Computed values

With r2SCAN+rVV10, we obtain for GeTe in R-3m an interband threshold energy Eib of 0.55 eV, a fraction of incident sunlight absorbed by an opaque specimen of 51 %, a luminous transmittance of a 10 nm thick film of 19 %, a hyperbolic spectral bandwidth Δ(ħω) of 0.00 eV and a mean imaginary dielectric constant ε₂ due to interband transitions at wavelengths of 800 to 2500 nm of 8.7.

With r2SCAN+rVV10, we obtain for BaMgSnSb2 in Cmc21 an interband threshold energy Eib of 0.54 eV, a fraction of incident sunlight absorbed by an opaque specimen of 51 %, a luminous transmittance of a 10 nm thick film of 28 %, a hyperbolic spectral bandwidth Δ(ħω) of 0.00 eV and a mean imaginary dielectric constant ε₂ due to interband transitions at wavelengths of 800 to 2500 nm of 17.

With r2SCAN+rVV10, we obtain for ordered W0.5Mo0.5Te0.5SeS0.5 in P3m1 an interband threshold energy Eib of 1.11 eV, a fraction of incident sunlight absorbed by an opaque specimen of 60 %, a luminous transmittance of a 10 nm thick film of 29 %, a hyperbolic spectral bandwidth Δ(ħω) of 0.00 eV and a mean imaginary dielectric constant ε₂ due to interband transitions at wavelengths of 800 to 2500 nm of 1.2.

Calculations on Au2S in P4/nmm with r2SCAN+rVV10 yield an interband threshold energy Eib of 0.63 eV, a fraction of incident sunlight absorbed by an opaque specimen of 66 %, a luminous transmittance of a 10 nm thick film of 50 %, a hyperbolic spectral bandwidth Δ(ħω) of 0.00 eV and a mean imaginary dielectric constant ε₂ due to interband transitions at wavelengths of 800 to 2500 nm of 4.3.

Calculations on YGaBr in P-3m1 with r2SCAN+rVV10 yield an interband threshold energy Eib of 0.53 eV, a fraction of incident sunlight absorbed by an opaque specimen of 61 %, a luminous transmittance of a 10 nm thick film of 35 %, a hyperbolic spectral bandwidth Δ(ħω) of 0.00 eV and a mean imaginary dielectric constant ε₂ due to interband transitions at wavelengths of 800 to 2500 nm of 4.3.

With DFT (r2SCAN), we obtain for Ni2In-type EuH2 an interband threshold energy Eib of 0.44 eV, a fraction of incident sunlight absorbed by an opaque specimen of 75 %, a luminous transmittance of a 10 nm thick film of 73 %, a hyperbolic spectral bandwidth Δ(ħω) of 0.00 eV and a mean imaginary dielectric constant ε₂ due to interband transitions at wavelengths of 800 to 2500 nm of 6.8.

With r2SCAN+rVV10, we obtain for BiInS2 in P21/m an interband threshold energy Eib of 0.90 eV, a fraction of incident sunlight absorbed by an opaque specimen of 66 %, a luminous transmittance of a 10 nm thick film of 43 %, a hyperbolic spectral bandwidth Δ(ħω) of 0.00 eV and a mean imaginary dielectric constant ε₂ due to interband transitions at wavelengths of 800 to 2500 nm of 1.6.

With DFT (r2SCAN), we obtain for Ca2CuTaO6 in P21/m an interband threshold energy Eib of 0.40 eV, a fraction of incident sunlight absorbed by an opaque specimen of 76 %, a luminous transmittance of a 10 nm thick film of 69 %, a hyperbolic spectral bandwidth Δ(ħω) of 0.00 eV and a mean imaginary dielectric constant ε₂ due to interband transitions at wavelengths of 800 to 2500 nm of 6.2.

With DFT (r2SCAN), we obtain for NbCoRhGa in F-43m an interband threshold energy Eib of 0.71 eV, a fraction of incident sunlight absorbed by an opaque specimen of 46 %, a luminous transmittance of a 10 nm thick film of 13 % and a mean imaginary dielectric constant ε₂ due to interband transitions at wavelengths of 800 to 2500 nm of 14.

Calculations on Cu2CoO4 in Fd-3m with r2SCAN+U yield an interband threshold energy Eib of 1.00 eV, a fraction of incident sunlight absorbed by an opaque specimen of 60 %, a luminous transmittance of a 10 nm thick film of 31 % and a mean imaginary dielectric constant ε₂ due to interband transitions at wavelengths of 800 to 2500 nm of 2.3.

With DFT (r2SCAN), we obtain for AgTaS3 in Cmcm an interband threshold energy Eib of 0.34 eV, a fraction of incident sunlight absorbed by an opaque specimen of 65 %, a luminous transmittance of a 10 nm thick film of 45 %, a hyperbolic spectral bandwidth Δ(ħω) of 0.00 eV and a mean imaginary dielectric constant ε₂ due to interband transitions at wavelengths of 800 to 2500 nm of 2.5.

Calculations on SrCu3Pd4O12 in Im-3 with r2SCAN+U yield an interband threshold energy Eib of 0.49 eV, a fraction of incident sunlight absorbed by an opaque specimen of 59 %, a luminous transmittance of a 10 nm thick film of 33 % and a mean imaginary dielectric constant ε₂ due to interband transitions at wavelengths of 800 to 2500 nm of 8.5.

Calculations on BiInO4 in Cmmm with DFT (r2SCAN) yield an interband threshold energy Eib of 0.75 eV, a fraction of incident sunlight absorbed by an opaque specimen of 81 %, a luminous transmittance of a 10 nm thick film of 75 %, a hyperbolic spectral bandwidth Δ(ħω) of 0.00 eV and a mean imaginary dielectric constant ε₂ due to interband transitions at wavelengths of 800 to 2500 nm of 1.3.

With r2SCAN+U, we obtain for KSrFeCmO6 in F-43m an interband threshold energy Eib of 0.68 eV, a LSPR quality factor −ε′/ε″ (λ = 633 nm) of 0.19, a fraction of incident sunlight absorbed by an opaque specimen of 61 %, a luminous transmittance of a 10 nm thick film of 55 % and a mean imaginary dielectric constant ε₂ due to interband transitions at wavelengths of 800 to 2500 nm of 11.

With DFT (r2SCAN), we obtain for Sr2Eu(AsO4)2 in R-3m an interband threshold energy Eib of 6.44 eV, a fraction of incident sunlight absorbed by an opaque specimen of 90 %, a luminous transmittance of a 10 nm thick film of 95 %, a hyperbolic spectral bandwidth Δ(ħω) of 0.00 eV and a mean imaginary dielectric constant ε₂ due to interband transitions at wavelengths of 800 to 2500 nm of 0.05.

With DFT (r2SCAN), we obtain for Sc2CS in P63/mmc an interband threshold energy Eib of 0.76 eV, a fraction of incident sunlight absorbed by an opaque specimen of 63 %, a luminous transmittance of a 10 nm thick film of 35 %, a hyperbolic spectral bandwidth Δ(ħω) of 0.00 eV and a mean imaginary dielectric constant ε₂ due to interband transitions at wavelengths of 800 to 2500 nm of 3.8.